DFT results

crystal; symmetry; system; theory; density of states within about 0.2 eV of the Fermi energy [states/eV per atom]
HfNiGe2; Pmn21; (100) surface, 5.8 Å film; DFT (PBE); 0.575
Pt; -; (110) face, 12.5-Å-thick slab; RPBE+SOC; 1.661